Formula, Case, Theory, Remark, Conduction band minimum relative to the vacuum above (at Γ) [eV], Share of the conduction band minimum on layer 1 from the bottom [%], Share of the conduction band minimum on layer 2 from the bottom [%]
AbC BcA-stacked parallel MgCl2 bilayer, "sites lettered from the bottom, anions in capitals", r2SCAN+rVV10, not checked against measurements; the conduction edge is a shallow state that may depend on the vacuum's width, -1.756, 50, 50